PET-OMat-S (machine-learned potential) predicts that Ta2O5 (Pmmn) (-1% biaxial strain in the (001) plane) has an energy relative to the unstrained cell of 4.235 meV/atom and a mean in-plane stress, positive in tension of -4.809 GPa. r2SCAN predicts that CuSi2P3 (Imm2, orthorhombic) (-2% (100) biaxial strain) has an energy relative to the unstrained cell of 10.18 meV/atom and a mean in-plane stress, positive in tension of -4.485 GPa. PBEsol gives K2YO6I (Fm-3m, cubic) (+1% (001) biaxial strain) an energy relative to the unstrained cell of 2.311 meV/atom and a mean in-plane stress, positive in tension of 2.856 GPa. GFN1-xTB (tight binding) predicts that Ga2Al3P3As2 (R3m) (+0.5% biaxial strain in the (0001) plane) has an energy relative to the unstrained cell of 0.487 meV/atom and a mean in-plane stress, positive in tension of 0.694 GPa. EAM (force field) gives TaPd (P4/nmm) (+1.6% uniaxial strain along [100], other dimensions held) an energy relative to the unstrained cell of 2.680 meV/atom and a uniaxial stress, positive in tension of 3.117 GPa. PBEsol gives LiNbO3-type ZnGeO3 (R3c) (+2% uniaxial strain along [11-20]) an energy relative to the unstrained cell of 3.549 meV/atom and a uniaxial stress, positive in tension of 5.938 GPa. optPBE-vdW predicts that KAuO2 (Cmcm, orthorhombic) (+0.75% (001) biaxial strain) has an energy relative to the unstrained cell of 0.234 meV/atom and a mean in-plane stress, positive in tension of 0.486 GPa. PBEsol gives RuIn3 (P42/mnm, tetragonal) (+1.2% (110) biaxial strain) an energy relative to the unstrained cell of 3.456 meV/atom and a mean in-plane stress, positive in tension of 2.055 GPa. r2SCAN gives Li2AlIrO4 (P2/m) (+1% biaxial strain in the (100) plane) an energy relative to the unstrained cell of 2.330 meV/atom and a mean in-plane stress, positive in tension of 4.140 GPa. r2SCAN predicts that RuAl2 (I4/mmm) (+0.75% uniaxial strain along [001]) has an energy relative to the unstrained cell of 0.539 meV/atom and a uniaxial stress, positive in tension of 1.657 GPa. rigid-ion Morse (force field) gives ordered Sn0.75Ge0.25O2 (P-4m2, tetragonal) (-1% (110) biaxial strain) an energy relative to the unstrained cell of 2.044 meV/atom and a mean in-plane stress, positive in tension of -2.632 GPa. PET-MAD-S 1.6 (machine-learned potential) predicts that MgZnSe2 (R-3m) (+2% biaxial strain in the (0001) plane, other dimensions held) has an energy relative to the unstrained cell of 8.159 meV/atom and a mean in-plane stress, positive in tension of 3.174 GPa.